Computed values

dissociation of adsorbed W(CH2)(CH3) into adsorbed W(CH3) and CH2 on the Si-terminated (112) surface of tetragonal WSi2 by harmonic transition-state theory on rev-vdW-DF2 (remark: this method missed its lab check on barriers; the surface itself rearranges) => common logarithm of the rate constant of the back reaction in s⁻¹ per site, at 300 °C and unit coverages 3.9
gaseous YBr2, name: yttrium dibromide by binary-encounter-Bethe (BEB) theory on Hartree-Fock orbitals with an ωB97M-V threshold (remark: not checked against measurements; Hartree-Fock's electronic state may differ from DFT's) => total electron ionization cross section at 50 eV 12.9 Å², total electron ionization cross section at 70 eV 12.8 Å², total electron ionization cross section at 100 eV 11.8 Å², total electron ionization cross section at 200 eV 8.78 Å², total electron ionization cross section at 500 eV 4.91 Å², total electron ionization cross section at 1000 eV 2.92 Å²
dissociation of adsorbed Rh(CH2CHCH2)3 into adsorbed Rh(CH2CHCH2)2(CH2CHCH) and H on NH-precovered Rh(111) (5.7 NH per nm²), in-plane cell area 1.57 nm² by harmonic transition-state theory on rev-vdW-DF2 (remark: this method missed its lab check on clean surfaces' barriers; the barrier may be too low, as DFT didn't follow the whole path; DFT didn't follow the whole path; may be too fast, as any rise to the separated fragments isn't counted) => 200 °C forward rate constant, log10(k/s⁻¹) 4.4, 300 °C forward rate constant, log10(k/s⁻¹) 5.7, 400 °C forward rate constant, log10(k/s⁻¹) 6.7
silicon, fluorine–germanium defect pair (F_i–Ge_Si), charge +1, atom: F with 2 Si at 1.75 Å, part of the defect by r2SCAN ΔSCF (remark: such values missed their lab check, which had only other elements; one k-point can split like atoms by about 0.3 eV) => F 1s BE shift referenced to the F_i defect with charge +1 0.01 eV, initial-state F 1s binding-energy shift with respect to the F interstitial with charge +1 0.01 eV, final-state contribution to the F 1s core-level shift relative to interstitial F in charge state +1 0.00 eV